Calculated properties

We ran PET-OMAD-S (machine-learned potential) on Ni6In5Sn intermetallic in R32, #155 (strained +1.5% in shear between [0001] and [1-100]) and found that its lowest Γ-point phonon frequency excluding acoustic modes (imaginary reported as negative) is 56.20 cm⁻¹.
We ran GGA-PBEsol on CaSc2O4 (calcium scandium oxide) in Fd-3m, #227 and found that its lowest Γ-point phonon frequency excluding acoustic modes (imaginary reported as negative) is 152.4 cm⁻¹, its average high-frequency dielectric constant is 4.114, its long-wavelength index of refraction (isotropic average) is 2.028 and its signed birefringence (nε − nω) is 0.000.
We ran DFT-LDA on CuGa3As2Te2 in P-4m2, #115 (+1% isotropic strain within the (110) plane) and found that its lowest Γ-point phonon frequency excluding acoustic modes (imaginary reported as negative) is 47.20 cm⁻¹.
We ran GGA-PBEsol on SrMg2P2 in P-3m1 (+2.4% uniaxial strain along [0001]) and found that its lowest Γ-point phonon frequency excluding acoustic modes (imaginary reported as negative) is 121.6 cm⁻¹, its κl,avg (300 K) is 5.946 W/(m·K), its κL (⊥ c, 300 K) is 6.430 W/(m·K), its c-axis κ_lat at 300 K is 4.979 W/(m·K) and its Tr(κL)/3 at 300 K with zero isotopic mass variance is 6.023 W/(m·K).
We ran GGA-PBEsol on Ga5As3Se3 in Pmm2 and found that its lowest Γ-point phonon frequency excluding acoustic modes (imaginary reported as negative) is 40.05 cm⁻¹, its κl,avg (300 K) is 7.186 W/(m·K) and its Tr(κL)/3 at 300 K with zero isotopic mass variance is 7.348 W/(m·K).
We ran HSE on ScCuS2 (scandium copper sulfide) in P3m1, #156 and found that its lowest Γ-point phonon frequency excluding acoustic modes (imaginary reported as negative) is 94.31 cm⁻¹.
When Ti3CoRh2 intermetallic in P4/mmm, #123 is calculated with GGA-PBEsol, the lowest Γ-point phonon frequency excluding acoustic modes (imaginary reported as negative) is 71.40 cm⁻¹.
We ran Stillinger-Weber (force field) on ordered Cd0.2Hg0.8Se0.2Te0.8 in R3m, #160 (+1.5% isotropic strain within the (11-20) plane) and found that its lowest Γ-point phonon frequency excluding acoustic modes (imaginary reported as negative) is 23.12 cm⁻¹.
We ran DFT-LDA on V2Sn intermetallic in I4/mmm, #139 (at a pressure of 6 GPa) and found that its lowest Γ-point phonon frequency excluding acoustic modes (imaginary reported as negative) is 190.0 cm⁻¹.
When Ba2GeO4 in I4/mmm, #139 is calculated with rigid-ion Morse (force field), the lowest Γ-point phonon frequency excluding acoustic modes (imaginary reported as negative) is 101.9 cm⁻¹.
We ran r²SCAN on In3Al2PSb4 in R3m (+1% biaxial strain in the (0001) plane) and found that its lowest Γ-point phonon frequency excluding acoustic modes (imaginary reported as negative) is 29.10 cm⁻¹.
When BaSnF6 (barium tin fluoride) in Cmme, #67 is calculated with GGA-PBEsol, the lowest Γ-point phonon frequency excluding acoustic modes (imaginary reported as negative) is 14.94 cm⁻¹.
When BaZnOSe in Cmcm, #63 is calculated with PET-MAD-S 1.6+D3(BJ) (machine-learned potential), the lowest Γ-point phonon frequency excluding acoustic modes (imaginary reported as negative) is 64.30 cm⁻¹, the κl,avg (300 K) is 2.972 W/(m·K) and the Tr(κL)/3 at 300 K with zero isotopic mass variance is 2.999 W/(m·K).
When CsTl2InCl6 (cesium thallium indium chloride) in R3, #146 is calculated with GGA-PBEsol, the lowest Γ-point phonon frequency excluding acoustic modes (imaginary reported as negative) is 29.67 cm⁻¹, the average high-frequency dielectric constant is 3.239, the long-wavelength index of refraction (isotropic average) is 1.800 and the signed birefringence (nε − nω) is -0.038.
When Ti6Ga2O in Fm-3m is calculated with GGA-PBEsol, the lowest Γ-point phonon frequency excluding acoustic modes (imaginary reported as negative) is 153.8 cm⁻¹.
When LuSeF in P63/mmc is calculated with GGA-PBEsol, the lowest Γ-point phonon frequency excluding acoustic modes (imaginary reported as negative) is 72.44 cm⁻¹, the κl,avg (300 K) is 3.769 W/(m·K), the κL (⊥ c, 300 K) is 3.826 W/(m·K), the c-axis κ_lat at 300 K is 3.655 W/(m·K) and the Tr(κL)/3 at 300 K with zero isotopic mass variance is 3.841 W/(m·K).